* Hf2ZrPt3Al3 (Amm2): rev-vdW-DF2 (remark: doubtful: it includes the strain energy of another functional's geometry) E_form -1.1 eV/atom
* K2MoO3S (C2/m), neutral S vacancy, 28-atom cell: HSE06 average outward breathing displacement of the defect's nearest neighbours 0.182 Å, largest displacement of a host atom 0.322 Å
* Rb2TeO2F4(110) slab (No. 12), 10.4-Å-thick slab: HSE06 computed smallest direct gap 5.282 eV
* TaW2MoP4 (No. 187), S on the P site (next to 3 Ta and 3 W), 1-in-16 replacement: SevenNet-l3i5 (machine-learned potential) substitutional energy 0.6 eV
* WSi(100) slab (No. 129), 11.0-Å-thick slab: LDA D(E) averaged from about 0.2 eV below to about 0.2 eV above EF 0.516 states/eV per atom
* YAgS2 (C2), (100) surface, 13.3 Å film: PET-OMAD-S+D3(BJ) (machine-learned potential) specific surface energy 1.0 J m-2
* Sr6ZnBi2 (No. 157): PBEsol D(E) averaged from about 0.4 eV below to about 0.4 eV above EF 0.786 states/eV per atom
* Na3NbSe4(001) slab (No. 217), 7.4-Å-thick slab: HSE06 computed band gap 2.5 eV
* Mo3Ir2Cu3 (No. 155), neutral Cu vacancy, 32 atoms per supercell: r²SCAN D(E) averaged from about 0.4 eV below to about 0.4 eV above EF 0.656 states/eV per atom
* Pt4Pd3 (No. 71), neutral Pt vacancy (next to 5 Pd and 7 Pt), 35 atoms per supercell: r²SCAN average outward breathing displacement of the defect's nearest neighbours -0.052 Å, largest displacement of a host atom 0.092 Å
* Ag2TaPO6 (No. 12): PBE0 computed band gap 4.6 eV
* Co2PtNiCu4 (P3m1): HSE06 net spin moment 0.6 μB/atom
* Ir3CuAl4(110) slab (No. 123), 6.3-Å-thick slab: PBEsol work function Φ 5.0 eV
* NbAu2Ag, film with its surfaces parallel to the (110) planes, roughly 8 Å in thickness, outermost Ag sites occupied by Zn: r²SCAN work function Φ 4.5 eV
* NbWCo4 (No. 164), Ti on the Nb site, 1-in-6 replacement: r²SCAN substitutional energy -0.3 eV
* Ba3CaTe4 (No. 65): HISS computed max. energy gap near EF 2.508 eV, computed gap between the highest occupied and lowest unoccupied levels 2.508 eV
* RuCuO4 (No. 30), neutral O vacancy (next to 2 Cu and 1 Ru), 24 atoms per supercell, pure elements as reference: PBEsol energy of formation 1.6 eV
* GaAl5P2As4 (No. 156): HISS computed max. energy gap near EF 2.262 eV, computed gap between the highest occupied and lowest unoccupied levels 2.262 eV
* Cs4Zn3CdAs4 (No. 121): PBEsol calculated density 5.562 g/cm3, mean nearest-neighbour (NN) spacing 2.892 Å, cell parameter a 6.282 Å, c-axis length 17.25 Å, average distance d_avg from Cd to the 4 nearest atoms 2.727 Å, average distance d_avg from Zn to the 4 nearest atoms 2.625 Å
* La2Pd6Sn (No. 164): HSE06 (remark: doubtful: it includes the strain energy of another functional's geometry) E_form -0.9 eV/atom
* Si2GeSn(100) slab (No. 40), 12.1 Å thick hydrogen-passivated film: TPSS computed band gap 0.7 eV
* Mg2Ag3In(10-10) slab (No. 164), 12.2-Å-thick slab: r²SCAN mean nearest-neighbour (NN) spacing 2.791 Å, extent of the slab's atomic coordinates along the surface normal 10.53 Å, shortest interatomic distance 2.695 Å
* Ta5VPt2 (No. 115): PBEsol net spin moment 0.1 μB/atom
* MgPbSe2(100) slab (No. 12), 16.2-Å-thick slab: WC (remark: doubtful: it includes the strain energy of another functional's geometry) specific surface energy 0.8 J m-2
* CaMg6Cu6 (No. 12), neutral Cu vacancy (site 2 of 2), 26 atoms per supercell, pure elements as reference: HSE06 (remark: doubtful: it includes the strain energy of another functional's geometry) energy of formation 1.2 eV
* Hf2TiN3 (No. 11), Zr on the Hf site (site 1 of 2), doped with 25% zirconium: PBEsol D(E) averaged from about 0.4 eV below to about 0.4 eV above EF 0.352 states/eV per atom
* Mo2S3Te (C2/m), neutral Mo-on-Te antisite, 24-atom cell: HSE06 computed max. energy gap near EF 0.705 eV, computed gap between the highest occupied and lowest unoccupied levels 0.705 eV, net magnetic moment of the simulation cell (spin only) 2 Bohr magnetons, largest on-site spin moment 2.208 Bohr magnetons
* CaY2Ru, film with its surfaces parallel to the (110) planes, thickness: approx. 10 Å, indexing: ordered cell: PBEsol D(E) averaged from about 0.2 eV below to about 0.2 eV above EF 0.975 states/eV per atom
* Sr2ScPd7P3 (No. 119), neutral P vacancy (5-fold site), 26 atoms per supercell, pure elements as reference: r2SCAN+SOC (remark: doubtful: it includes the strain energy of another functional's geometry) energy of formation 2.6 eV
* Pt2NiZn (I4/mmm), (100) surface, 9.7 Å film: TM work function Φ 5.1 eV
* Ba4PBiO (No. 107), neutral P vacancy, 35 atoms per supercell, pure elements as reference: PBEsol energy of formation 3.0 eV
* SrPd4In6(100) slab (No. 121), 10.5-Å-thick slab: PBEsol specific surface energy 1.2 J m-2